Simulation summary

- BaTeSe2 (space group P4mm): DFT (PBEsol) enthalpy of formation -1.07 eV atom⁻¹
- Hf<sub>3</sub>Cu<sub>4</sub>Si<sub>4</sub> (space group C2/m, monoclinic), In at the Si position (3-fold site), 1 of 12 replaced: hybrid DFT (HSE06) density of states within about 0.4 eV of the Fermi energy 0.298 states/eV per atom
- Rb2TaCl6 (space group Fm-3m), (111) surface, 11.5 Å film: DFT (LDA) density of states within about 0.2 eV of the Fermi energy 1.128 states/eV per atom
- YNi4Ga6 (space group P-6m2), neutral Ga vacancy (12-fold site), 33-atom cell: DFT (r2SCAN) avg. 1NN radial relaxation around the defect (+ outward, − inward) -0.026 Å, largest displacement of a host atom 0.128 Å
- ordered HfSnS<sub>2.5</sub>Se<sub>1.5</sub> (space group Pm, monoclinic), As at the S position (site 2 of 5), 1 of 10 replaced: PET-OMat-S+D3(BJ) (machine-learned potential) substitution energy 2.80 eV
- SrAg2GeS4 (space group I222): DFT (r2SCAN) average volume per atom 22.6 Å³/atom
- RhSnS (space group P-1, triclinic), Te at the S position, 1 of 12 replaced: DFT (r2SCAN) substitution energy 0.84 eV
- InGa<sub>2</sub>PAs<sub>2</sub> (space group P3m1, trigonal), neutral Ga self-interstitial, 36-atom supercell: hybrid DFT (HSE06) computed width of the largest electronic gap close to E<sub>F</sub> 0.685 eV, computed highest occupied to lowest unoccupied eigenvalue gap 0.000 eV
- Y<sub>6</sub>CuBi<sub>2</sub> (space group P31m, trigonal), neutral Bi-on-Y antisite defect (11-fold site), 27-atom host supercell, chemical potentials taken from the elemental phases: DFT (PBEsol) E<sub>f</sub> 0.26 eV
- Zr<sub>2</sub>SnS<sub>2</sub>Se<sub>4</sub> (space group Cm, monoclinic): r²SCAN+D3(BJ) average volume per atom 24.7 Å³/atom
- KNbO3 (space group Fd-3m), Zr substituting for Nb, 1 in 8: MACE-MPA-0 (machine-learned potential) substitution energy -1.22 eV
- Sc<sub>4</sub>Ir<sub>3</sub> (space group R-3m, rhombohedral): HSE12s computed band-gap energy 0.00 eV